Calculated properties

Q: What does r2SCAN+rVV10 give for Te₀.₅₆S₀.₂Sb₀.₁₅Se₀.₀₉ glass (remark: a learned potential made the glass; this method failed its lab check; its conductivities tend to be low)?
A: The Allen-Feldman thermal conductivity at 300 K is 0.143 W/(m K) and the thermal diffusivity at 300 K is 0.118 mm²/s.

Task: estimate the r2SCAN+rVV10 result for Si₀.₅₂B₀.₂₈Ge₀.₁₂Sr₀.₀₈O₁.₇₈ glass (remark: a learned potential made the glass; this method failed its lab check; its conductivities tend to be low).
Answer: Allen-Feldman thermal conductivity at 300 K 0.671 W/(m K) and thermal diffusivity at 300 K 0.390 mm²/s

Task: estimate the r2SCAN+rVV10 result for amorphous Ta52Ba19Ga17Ge12 oxide (remark: a learned potential made the glass; this method failed its lab check; its conductivities tend to be low).
Answer: Allen-Feldman thermal conductivity at 300 K 0.566 W/(m K) and thermal diffusivity at 300 K 0.268 mm²/s

Q: What does r2SCAN+rVV10 give for Zn₀.₅₈Sn₀.₃Ga₀.₁₂O₁.₃₆ glass (remark: a learned potential made the glass; this method failed its lab check; its conductivities tend to be low)?
A: The Allen-Feldman thermal conductivity at 300 K is 0.796 W/(m K) and the thermal diffusivity at 300 K is 0.304 mm²/s.

Task: estimate the r2SCAN+rVV10 result for hafnium aluminum oxynitride glass (Al/(Hf+Al) = 0.36, N/(N+O) = 0.21) (remark: a learned potential made the glass; this method failed its lab check; its conductivities tend to be low).
Answer: Allen-Feldman thermal conductivity at 300 K 0.821 W/(m K) and thermal diffusivity at 300 K 0.329 mm²/s

Q: What does r2SCAN+rVV10 give for In₀.₅₈Si₀.₂₅Mg₀.₁₇O₁.₅₄ glass (remark: a learned potential made the glass; this method failed its lab check; its conductivities tend to be low)?
A: The Allen-Feldman thermal conductivity at 300 K is 0.701 W/(m K) and the thermal diffusivity at 300 K is 0.293 mm²/s.

Task: estimate the r2SCAN+rVV10 result for C₀.₆₅B₀.₂₅N₀.₁ glass (mass density 2.802 g cm⁻³) (remark: a learned potential made the glass; this method failed its lab check; its conductivities tend to be low).
Answer: Allen-Feldman thermal conductivity at 300 K 2.00 W/(m K) and thermal diffusivity at 300 K 0.907 mm²/s

Q: What does r2SCAN+rVV10 give for amorphous Si40Te60 (remark: a learned potential made the glass; this method failed its lab check; its conductivities tend to be low)?
A: The Allen-Feldman thermal conductivity at 300 K is 0.128 W/(m K) and the thermal diffusivity at 300 K is 0.116 mm²/s.